First-principles data

Formula	Method	Remark	Forward barrier E_a,fwd, referenced to the adsorbed reactant [eV]
dissociation of adsorbed RuH₂(PF₃) into adsorbed RuH(PF₃) and H on Ru(0001)	r2SCAN+rVV10//rev-vdW-DF2	the same calculation in rev-vdW-DF2 missed its lab check; the barrier may be too low, as DFT didn't follow the whole path	0.09
splitting of chemisorbed SiClF₂ into adsorbed SiClF and a fluorine adatom on Si-terminated NbSi₂(10-12)	r2SCAN+rVV10//rev-vdW-DF2	the same calculation in rev-vdW-DF2 missed its lab check	0.23